O_i near the a-HfO₂/a-InGa₃Zn₂O₈ interface, depth 1.0 Å in a-InGa₃Zn₂O₈ from interface 2, q = +2: 1 Hf, 1 In and 2 O neighbours, q = -2: 2 Hf and 1 In neighbours | HISS (remark: one site in one model; the glass itself may hold the carrier; not converged with the cell's size; the same calculation in HSE06 missed its lab check) | Fermi level above the amorphous InGa₃Zn₂O₈ VBM at which charge states +2 and +1 have equal formation energy: 0.66 eV